Computed values

ordered Ba0.25Ca0.75Se in P-3m1, trigonal by DFT-PBE => theoretical band gap 1.82 eV
K2MnH6 in Fm-3m, cubic by DFT-PBE => heat of formation -0.10 eV per atom
La2SeCl2F2 in R-3m, rhombohedral by r²SCAN+rVV10 => density ρ 4.91 g/cm3, decomposition energy ΔE_d (compound minus competing phases) 24 meV/atom, E_coh per atom 5.61 eV per atom
Cs2CoVO5 in P2_1, monoclinic by DFT-r2SCAN => theoretical smallest direct band-gap energy E_g,dir 0.79 eV
BiMnSe2I in C2/m, monoclinic by DFT-r2SCAN => net spin moment 0.00 μ_B/atom
Fr2GeRnF6 in I4/mmm, compare: mixture by LDA against the same mixture => ΔE_LDA vs. competing-phase mixture 33 meV/atom
Ni3GeP2 in Cmc2_1, orthorhombic by DFT-r2SCAN => density ρ 6.75 g/cm3, decomposition energy ΔE_d (compound minus competing phases) 31 meV/atom, E_coh per atom 4.49 eV per atom, electronic density of states at the Fermi level N(E_F) 0.36 per eV per atom
MnCoSb2 in P-3m1, trigonal by r²SCAN+rVV10 => average volume per atom 18.7 Å³/atom